{"compound": "HfZrAg2Cu2Al2", "space_group": "No. 115", "method": "PET-OMAD-S (machine-learned potential)", "elastic stiffness constant C44 [GPa]": 43.39, "νH": 0.397, "longitudinal wave velocity of the polycrystalline aggregate [km s⁻¹]": 4.330, "vt (polycrystal) [km s⁻¹]": 1.787, "θD from the mean sound velocity [K]": 238.4}